First-principles data

Task: estimate the r2SCAN+rVV10 result for the reaction CH3* + H* → CH4(g) (recombinative desorption) at facing atoms of two dimer rows (Si-CH3 and Si-H) on otherwise clean Si(001)-(2×1) surface (2.36 nm² cell) (remark: a bare dimer is flat rather than buckled in some state; a state with two lone dangling bonds may have a lower, spin-polarized form).
Answer: zero-point correction to the reaction energy (to the separated products) 0.00 eV

Task: estimate the r2SCAN+rVV10 result for the etch step *AlF3 + *O + HF(g) + HF(g) → *AlF3-F + *O-H + HF(g) (HF splitting its H-F bond over AlF3 and O, with a second HF as the proton's relay) on fluorinated α-Al2O3(0001), with 15.3 bridging F per nm² (1.37 nm² cell) (remark: a surface atom is also pulled from its site).
Answer: zero-point correction to the reaction energy (from the separated reactants to the separated products) 0.12 eV

Task: estimate the r2SCAN+rVV10 result for the etch step F(g) → F (on its neighbour Si), with the surface's Si-Si parted (the first reaction of F• near the Ge-Si dimer bond of (*Ge)2(*SiF)GeF) on Si0.5Ge0.5(100)-(2×1), with one F on each dimer atom (1.22 nm² cell) (remark: a structure isn't fully relaxed; its electronic state is in doubt; one random arrangement of the alloy).
Answer: zero-point correction to the reaction energy (from the separated reactants to the product) 0.05 eV

Task: estimate the r2SCAN+rVV10 result for the etch step HF(g) → F (on 1 Ga) + H (on 1 O) (HF splitting its H-F bond, starting over Ga and O) on bare β-Ga2O3(010) (1.37 nm² cell) (remark: the surface is metastable, as it has a lower form).
Answer: zero-point correction to the reaction energy (from the separated reactants to the product) 0.12 eV